DFT results

Task: estimate the r2SCAN with half a core hole result for an O atom (neighbours In at 2.15 Å (which has 6 O), In at 2.22 Å (6 O), In at 2.26 Å (6 O), In at 2.34 Å (5 O); 3.87 Å from the defect) at an O vacancy (charge +2; the missing O was bonded to 3 In and 1 Zn; nearest metals In at 2.5 Å, In at 2.5 Å, In at 2.6 Å, Zn at 2.7 Å and In at 3.3 Å) in amorphous indium gallium zinc oxide with an atomic ratio of In:Ga:Zn = 10:1:1 (remark: such values missed their lab check; a learned potential made the glass).
Answer: O K-edge absorption onset shift relative to the same atom without the defect 0.02 eV and ΔE_centroid (O K-edge XAS, relative to the same atom without the defect) -0.01 eV

Task: estimate the LAK with a full core hole on r2SCAN geometries result for an O atom (neighbours Ga at 1.85 Å (which has 4 O), Ga at 1.88 Å (4 O), In at 2.12 Å (5 O); 2.57 Å from the defect) at an O vacancy (charge 0; the missing O was bonded to 1 In, 1 Ga and 1 Zn; nearest metals Zn at 1.5 Å, Ga at 1.6 Å, In at 2.5 Å, Ga at 3.1 Å and Ga at 3.1 Å) in amorphous indium gallium zinc oxide with an atomic ratio of In:Ga:Zn = 1:3:2 (remark: such values missed their lab check; a learned potential made the glass).
Answer: O K-edge absorption onset shift relative to the same atom without the defect -0.38 eV and ΔE_centroid (O K-edge XAS, relative to the same atom without the defect) -0.09 eV

Q: What does r2SCAN with half a core hole give for an O atom (neighbours In at 2.05 Å (which has 4 O), In at 2.12 Å (6 O), In at 2.20 Å (5 O); 2.12 Å from the defect) at an O vacancy (charge +2; the missing O was bonded to 4 In; nearest metals In at 2.2 Å, In at 2.5 Å, In at 2.9 Å, In at 3.0 Å and In at 3.6 Å) in a-In2O3 (remark: such values missed their lab check; a learned potential made the glass)?
A: The O K-edge absorption onset shift relative to the same atom without the defect is -0.36 eV and the ΔE_centroid (O K-edge XAS, relative to the same atom without the defect) is -0.59 eV.

Q: What does r2SCAN with half a core hole give for an O atom (neighbours Ga at 1.87 Å (which has 4 O), Zn at 1.96 Å (4 O), Zn at 1.99 Å (4 O), Zn at 2.12 Å (4 O); 3.94 Å from the defect) at an O vacancy (charge +2; the missing O was bonded to 2 In and 2 Zn; nearest metals In at 2.0 Å, Zn at 2.4 Å, In at 2.5 Å, Zn at 3.2 Å and Zn at 3.3 Å) in amorphous indium gallium zinc oxide with an atomic ratio of In:Ga:Zn = 1:1:2 (remark: such values missed their lab check; a learned potential made the glass; includes a lasting rearrangement of the glass)?
A: The O K-edge absorption onset shift relative to the same atom without the defect is 0.34 eV and the ΔE_centroid (O K-edge XAS, relative to the same atom without the defect) is -0.19 eV.

Task: estimate the r2SCAN with half a core hole result for an O atom (neighbours Zn at 1.98 Å (which has 4 O), Zn at 2.03 Å (4 O), In at 2.15 Å (5 O), In at 2.28 Å (4 O); 2.82 Å from the defect) at an O vacancy (charge 0; the missing O was bonded to 2 In and 2 Zn; nearest metals In at 2.1 Å, Zn at 2.1 Å, Zn at 2.6 Å, In at 3.2 Å and In at 3.5 Å) in amorphous indium gallium zinc oxide with an atomic ratio of In:Ga:Zn = 4:2:3 (remark: such values missed their lab check; a learned potential made the glass; it may ionize in a larger cell; includes a lasting rearrangement of the glass).
Answer: O K-edge absorption onset shift relative to the same atom without the defect -0.80 eV and ΔE_centroid (O K-edge XAS, relative to the same atom without the defect) -0.40 eV

Q: What does LAK with a full core hole on r2SCAN geometries give for an O atom (neighbours Zn at 1.90 Å (which has 3 O), Ga at 1.96 Å (5 O), In at 2.23 Å (5 O), In at 2.49 Å (5 O); 3.26 Å from the defect) at an O vacancy (charge +2; the missing O was bonded to 1 Ga and 2 Zn; nearest metals Zn at 2.1 Å, Zn at 3.1 Å, Zn at 3.3 Å, Zn at 3.4 Å and In at 3.4 Å) in amorphous InGaZnO4 of low density (5.24 g/cm³) (remark: such values missed their lab check; a learned potential made the glass; includes a lasting rearrangement of the glass)?
A: The O K-edge absorption onset shift relative to the same atom without the defect is -0.43 eV and the ΔE_centroid (O K-edge XAS, relative to the same atom without the defect) is -0.10 eV.

Task: estimate the LAK with a full core hole on r2SCAN geometries result for an O atom (neighbours Ga at 1.80 Å (which has 4 O), In at 2.16 Å (6 O), In at 2.18 Å (5 O); 2.98 Å from the defect) at an O vacancy (charge +2; the missing O was bonded to 2 In and 1 Ga; nearest metals In at 2.5 Å, In at 2.6 Å, Ga at 2.9 Å, Ga at 3.1 Å and In at 3.5 Å) in In-Ga-O in the amorphous phase (In:Ga at. ratio 3:1) (remark: such values missed their lab check; a learned potential made the glass).
Answer: O K-edge absorption onset shift relative to the same atom without the defect -0.28 eV and ΔE_centroid (O K-edge XAS, relative to the same atom without the defect) 0.06 eV

Q: What does r2SCAN with half a core hole give for an O atom (neighbours Ga at 1.83 Å (which has 4 O), In at 2.05 Å (5 O), In at 2.19 Å (6 O); 2.9 Å from the defect) at an O vacancy (charge 0; the missing O was bonded to 3 In; nearest metals In at 1.7 Å, In at 1.9 Å, In at 2.6 Å, Ga at 3.4 Å and Ga at 3.5 Å) in amorphous In-Ga oxide (In:Ga = 1:1) (remark: such values missed their lab check; a learned potential made the glass)?
A: The O K-edge absorption onset shift relative to the same atom without the defect is -0.63 eV and the ΔE_centroid (O K-edge XAS, relative to the same atom without the defect) is -0.14 eV.

Task: estimate the r2SCAN with a full core hole result for an O atom (neighbours Ga at 1.83 Å (which has 5 O), In at 2.10 Å (5 O), In at 2.16 Å (4 O); 3.34 Å from the defect) at an O vacancy (charge 0; the missing O was bonded to 3 In and 1 Zn; nearest metals In at 1.7 Å, In at 1.8 Å, In at 2.7 Å, Zn at 2.7 Å and In at 3.6 Å) in amorphous indium gallium zinc oxide with an atomic ratio of In:Ga:Zn = 5:1:3 (remark: such values missed their lab check; a learned potential made the glass).
Answer: O K-edge absorption onset shift relative to the same atom without the defect -0.27 eV and ΔE_centroid (O K-edge XAS, relative to the same atom without the defect) 0.02 eV

Q: What does LAK with a full core hole on r2SCAN geometries give for an O atom (of a hydroxyl; neighbours Zn at 1.97 Å (which has 4 O), Zn at 2.07 Å (4 O), Zn at 2.15 Å (4 O); H at 1.006 Å; 1.01 Å from the defect) at interstitial H (charge +1; as a hydroxyl; nearest metals Zn at 2.4 Å, Zn at 2.5 Å, Zn at 2.6 Å, In at 2.7 Å and Zn at 2.8 Å) in In-Zn-O in the amorphous phase (In:Zn at. ratio 1:3) (remark: such values missed their lab check; a learned potential made the glass; includes a lasting rearrangement of the glass)?
A: The O K-edge absorption onset shift relative to the same atom without the defect is 1.93 eV and the ΔE_centroid (O K-edge XAS, relative to the same atom without the defect) is 0.85 eV.

Q: What does r2SCAN with half a core hole give for an O atom (neighbours Zn at 1.97 Å (which has 3 O), In at 2.12 Å (5 O), In at 2.23 Å (5 O), In at 2.27 Å (6 O); 2.7 Å from the defect) at an O vacancy (charge +2; the missing O was bonded to 2 In and 2 Zn; nearest metals Zn at 2.3 Å, In at 2.5 Å, In at 2.7 Å, Zn at 3.1 Å and Zn at 3.2 Å) in In-Zn-O in the amorphous phase (In:Zn at. ratio 1:1) (remark: such values missed their lab check; a learned potential made the glass)?
A: The O K-edge absorption onset shift relative to the same atom without the defect is -0.14 eV and the ΔE_centroid (O K-edge XAS, relative to the same atom without the defect) is -0.06 eV.

Task: estimate the LAK with a full core hole on r2SCAN geometries result for an O atom (neighbours Ga at 1.88 Å (which has 4 O), Zn at 2.07 Å (4 O), In at 2.25 Å (6 O), In at 2.37 Å (5 O); 2.31 Å from the defect) at an O vacancy (charge +2; the missing O was bonded to 2 In and 1 Zn; nearest metals In at 2.1 Å, In at 2.4 Å, Zn at 2.7 Å, Ga at 3.1 Å and Zn at 3.4 Å) in amorphous indium gallium zinc oxide with an atomic ratio of In:Ga:Zn = 2:1:2 (remark: such values missed their lab check; a learned potential made the glass).
Answer: O K-edge absorption onset shift relative to the same atom without the defect -1.04 eV and ΔE_centroid (O K-edge XAS, relative to the same atom without the defect) -0.42 eV

Task: estimate the r2SCAN with a full core hole result for an O atom (of a hydroxyl; neighbours Ga at 1.88 Å (which has 4 O), Ga at 1.99 Å (5 O); H at 0.983 Å; 0.98 Å from the defect) at interstitial H (charge +1; as a hydroxyl; nearest metals Ga at 2.4 Å, Ga at 2.5 Å, Ga at 2.7 Å, Ga at 3.1 Å and Ga at 3.3 Å) in a-Ga2O3 (remark: such values missed their lab check; a learned potential made the glass; includes a lasting rearrangement of the glass).
Answer: O K-edge absorption onset shift relative to the same atom without the defect 1.50 eV and ΔE_centroid (O K-edge XAS, relative to the same atom without the defect) 0.80 eV

Q: What does LAK with a full core hole on r2SCAN geometries give for an O atom (neighbours Ga at 1.85 Å (which has 4 O), Zn at 2.01 Å (4 O), Zn at 2.04 Å (3 O), Zn at 2.29 Å (4 O); 3.11 Å from the defect) at an O vacancy (charge 0; the missing O was bonded to 1 In and 2 Zn; nearest metals Zn at 1.6 Å, Zn at 1.7 Å, In at 1.9 Å, Zn at 3.0 Å and Zn at 3.0 Å) in amorphous indium gallium zinc oxide with an atomic ratio of In:Ga:Zn = 1:3:6 (remark: such values missed their lab check; a learned potential made the glass)?
A: The O K-edge absorption onset shift relative to the same atom without the defect is -0.23 eV and the ΔE_centroid (O K-edge XAS, relative to the same atom without the defect) is -0.06 eV.

Task: estimate the r2SCAN with a full core hole result for an O atom (neighbours In at 2.05 Å (which has 5 O), In at 2.11 Å (5 O), In at 2.14 Å (4 O); 3.02 Å from the defect) at an O vacancy (charge 0; the missing O was bonded to 1 In and 2 Ga; nearest metals In at 1.6 Å, Ga at 1.7 Å, Ga at 2.9 Å, In at 3.1 Å and Zn at 3.4 Å) in amorphous indium gallium zinc oxide with an atomic ratio of In:Ga:Zn = 1:2:1 (remark: such values missed their lab check; a learned potential made the glass; includes a lasting rearrangement of the glass).
Answer: O K-edge absorption onset shift relative to the same atom without the defect -0.47 eV and ΔE_centroid (O K-edge XAS, relative to the same atom without the defect) 0.18 eV

Task: estimate the r2SCAN with half a core hole result for an O atom (of a hydroxyl; neighbours In at 2.17 Å (which has 6 O), In at 2.25 Å (6 O), In at 2.29 Å (6 O); H at 0.967 Å; 0.97 Å from the defect) at interstitial H (charge +1; as a hydroxyl; nearest metals In at 2.7 Å, In at 2.7 Å, In at 2.8 Å, In at 3.2 Å and Ga at 3.4 Å) in amorphous indium gallium zinc oxide with an atomic ratio of In:Ga:Zn = 2:1:1 (remark: such values missed their lab check; a learned potential made the glass).
Answer: O K-edge absorption onset shift relative to the same atom without the defect 2.71 eV and ΔE_centroid (O K-edge XAS, relative to the same atom without the defect) 1.72 eV

Q: What does r2SCAN with a full core hole give for an O atom (neighbours Zn at 2.00 Å (which has 3 O), In at 2.09 Å (5 O), Zn at 2.17 Å (5 O), Zn at 2.19 Å (4 O); 2.9 Å from the defect) at an O vacancy (charge 0; the missing O was bonded to 2 In and 2 Zn; nearest metals In at 1.6 Å, Zn at 1.8 Å, Zn at 2.1 Å, In at 2.3 Å and Ga at 3.7 Å) in amorphous indium gallium zinc oxide with an atomic ratio of In:Ga:Zn = 5:1:6 (remark: such values missed their lab check; a learned potential made the glass)?
A: The O K-edge absorption onset shift relative to the same atom without the defect is -0.42 eV and the ΔE_centroid (O K-edge XAS, relative to the same atom without the defect) is 0.10 eV.

Q: What does LAK with a full core hole on r2SCAN geometries give for an O atom (neighbours Zn at 1.89 Å (which has 3 O), Zn at 2.05 Å (5 O), Zn at 2.06 Å (4 O), Zn at 2.15 Å (4 O); 2.86 Å from the defect) at an O vacancy (charge 0; the missing O was bonded to 4 Zn; nearest metals Zn at 1.7 Å, Zn at 1.8 Å, Zn at 2.0 Å, Zn at 2.1 Å and Zn at 2.8 Å) in amorphous indium gallium zinc oxide with an atomic ratio of In:Ga:Zn = 1:1:4 (remark: such values missed their lab check; a learned potential made the glass)?
A: The O K-edge absorption onset shift relative to the same atom without the defect is -0.25 eV and the ΔE_centroid (O K-edge XAS, relative to the same atom without the defect) is -0.11 eV.

Q: What does r2SCAN with a full core hole give for an O atom (neighbours Ga at 1.91 Å (which has 4 O), Zn at 2.04 Å (4 O), In at 2.14 Å (5 O), In at 2.21 Å (6 O); 3.8 Å from the defect) at an O vacancy (charge +2; the missing O was bonded to 2 In, 1 Ga and 1 Zn; nearest metals Ga at 2.3 Å, In at 2.3 Å, In at 2.5 Å, Zn at 2.7 Å and In at 3.6 Å) in amorphous indium gallium zinc oxide with an atomic ratio of In:Ga:Zn = 4:1:1 (remark: such values missed their lab check; a learned potential made the glass; includes a lasting rearrangement of the glass)?
A: The O K-edge absorption onset shift relative to the same atom without the defect is 0.40 eV and the ΔE_centroid (O K-edge XAS, relative to the same atom without the defect) is -0.05 eV.

Task: estimate the r2SCAN with half a core hole result for an O atom (of a hydroxyl; neighbours In at 2.12 Å (which has 5 O), In at 2.31 Å (6 O); H at 0.979 Å; 0.98 Å from the defect) at interstitial H (charge +1; as a hydroxyl; nearest metals In at 2.5 Å, Ga at 2.6 Å, In at 2.7 Å, In at 2.7 Å and In at 2.8 Å) in amorphous indium gallium zinc oxide with an atomic ratio of In:Ga:Zn = 3:1:1 (remark: such values missed their lab check; a learned potential made the glass).
Answer: O K-edge absorption onset shift relative to the same atom without the defect 2.20 eV and ΔE_centroid (O K-edge XAS, relative to the same atom without the defect) 1.55 eV

Q: What does LAK with a full core hole on r2SCAN geometries give for an O atom (neighbours Zn at 1.94 Å (which has 3 O), Zn at 1.97 Å (4 O), Zn at 1.99 Å (4 O), Zn at 2.00 Å (4 O); 3.18 Å from the defect) at an O vacancy (charge 0; the missing O was bonded to 1 In, 1 Ga and 2 Zn; nearest metals Ga at 1.8 Å, Zn at 1.9 Å, Zn at 2.4 Å, In at 2.5 Å and In at 3.4 Å) in amorphous In-Ga-Zn oxide (In:Ga:Zn = 3:1:2) (remark: such values missed their lab check; a learned potential made the glass)?
A: The O K-edge absorption onset shift relative to the same atom without the defect is -0.52 eV and the ΔE_centroid (O K-edge XAS, relative to the same atom without the defect) is 0.05 eV.